Computed values

[transition-state theory on r2SCAN+rVV10] Ge(100)-(2×1), with one H on each dimer atom, etch step (*Ge)GeF3 + H2O(g) → *GeH + GeF3(OH)(g) (H2O breaking the last Ge-Ge back bond; once the site has reacted with 2 HF), 1.28 nm² cell (remark: this method missed its lab check on barriers): log10 of the elementary-step rate per free surface site in s⁻¹ from the gas at p = 1 Torr and T = 25 °C = -26.3, log10 of the elementary-step rate per free surface site in s⁻¹ from the gas at p = 1 Torr and T = 250 °C = -14.1, log10 of the elementary-step rate per free surface site in s⁻¹ from the gas at p = 1 Torr and T = 600 °C = -7.5, log base 10 of the per-second reaction rate constant of the adsorbed species at 25 °C = -22.1, log base 10 of the per-second reaction rate constant of the adsorbed species at 250 °C = -7.8, log base 10 of the per-second reaction rate constant of the adsorbed species at 600 °C = -0.1
[transition-state theory on RPBE//r2SCAN+rVV10] Si(100) (2×1) surface with two H per dimer, one on each dimer atom, reaction Si-H* + Si(nPr)Cl3 → Si-Si(nPr)Cl2* + HCl (ligand exchange on a hydrogen-ended surface), in-plane supercell area 1.18 nm² (remark: not checked against measurements; another reaction may be faster): common logarithm of the barrier-crossing frequency per free site, in s⁻¹, from the gas at 1 Torr and 100 °C = -37.0, common logarithm of the barrier-crossing frequency per free site, in s⁻¹, from the gas at 1 Torr and 200 °C = -29.1, common logarithm of the barrier-crossing frequency per free site, in s⁻¹, from the gas at 1 Torr and 300 °C = -24.0, common logarithm of the barrier-crossing frequency per free site, in s⁻¹, from the gas at 1 Torr and 400 °C = -20.4
[transition-state theory on HSE06-D3(BJ)//r2SCAN+rVV10] amorphous SiO₂ with an OH coverage of 4.1 nm⁻², etch step (*O)2SiF2 + HCl(g) → (*O)SiClF2 + *OH (HCl breaking the Si-O back bond; once the site has reacted with 1 HF), initial bond lengths at one Si site: Si–F 1.57 and 1.57 Å, Si–O 1.61 and 1.61 Å, cell area 1.45 nm² (remark: r2SCAN+rVV10 missed its lab check on barriers; one patch of a glass that a learned potential made; one site of one small amorphous model; the surface is metastable, as it has a lower form): log10 of the gas-surface reaction rate per open site in s⁻¹ at 1 Torr and 25 °C, gas phase as the initial state = -15.2, log10 of the gas-surface reaction rate per open site in s⁻¹ at 1 Torr and 250 °C, gas phase as the initial state = -8.0, log10 of the gas-surface reaction rate per open site in s⁻¹ at 1 Torr and 600 °C, gas phase as the initial state = -4.1, log10 of the kinetic constant in s⁻¹ for the adsorbed molecule passing over the barrier at 25 °C = -12.9, log10 of the kinetic constant in s⁻¹ for the adsorbed molecule passing over the barrier at 250 °C = -2.3, log10 of the kinetic constant in s⁻¹ for the adsorbed molecule passing over the barrier at 600 °C = 3.3
[transition-state theory on rev-vdW-DF2//r2SCAN+rVV10] 2×1-reconstructed Si(001), otherwise H-terminated, reaction SiH3CH3(g) → SiH3* + CH3* (dissociative adsorption; SiH3 goes to the Ge atom and CH3 to the Si atom) at neighbouring atoms of two dimers in one row (bare Si and bare Ge), in-plane supercell area 2.36 nm² (remark: r2SCAN+rVV10 missed its lab check on barriers): common logarithm of the barrier-crossing frequency per free site, in s⁻¹, from the gas at 1 Torr and 400 °C = -2.5, common logarithm of the barrier-crossing frequency per free site, in s⁻¹, from the gas at 1 Torr and 600 °C = -1.5, common logarithm of the barrier-crossing frequency per free site, in s⁻¹, from the gas at 1 Torr and 800 °C = -0.8, common logarithm of the barrier-crossing frequency per free site, in s⁻¹, from the gas at 1 Torr and 1000 °C = -0.3, log10[k(400 °C)/s⁻¹], starting from the adsorbed state = 3.6, log10[k(600 °C)/s⁻¹], starting from the adsorbed state = 5.6